formula, symmetry, case, method, adsorption energy of H on an anion [eV]
orthorhombic CoVO4 (cobalt vanadium oxide), #63, "(011) surface plane, on: anion", r2SCAN+U, -1.75
LiSbO3, Pnna, "(011) surface, on: anion", DFT (r2SCAN), -0.76
monoclinic Sr2GaV2O9 (strontium gallium vanadium oxide), #11, "(001) surface plane, on: anion", r2SCAN+U, -3.13
triclinic SrV4O10 (strontium vanadium oxide), #2, (001) surface plane, r2SCAN+U, -0.65
triclinic Ca5V3O13 (calcium vanadium oxide), #2, (001) surface plane, r2SCAN+U, 0.29
monoclinic Ta13O33 (tantalum oxide), #5, "(10-1) surface plane, on: anion", DFT (r2SCAN), -2.43
orthorhombic NiTi11O24 (nickel titanium oxide), #71, "(100) surface plane, on: anion, u: Ni 4.4", r2SCAN+U with 4.4 eV on Ni, -2.90
scheelite cerium(IV) germanate, -, "(001) surface plane, on: anion", DFT (r2SCAN), -1.18
tetragonal K3WO5 (potassium tungsten oxide), #129, "(101) surface plane, on: anion", r2SCAN+U, -2.69
trigonal LaBiHfO6 (lanthanum bismuth hafnium oxide), #149, "(2-1-12) surface plane, on: anion", DFT (r2SCAN), -1.77
γ′-vanadium pentoxide, -, "(100) surface plane, on: anion", r2SCAN+rVV10, -0.72
monoclinic LiCoP2O7, #5, (20-1) surface plane, r2SCAN+U, -2.87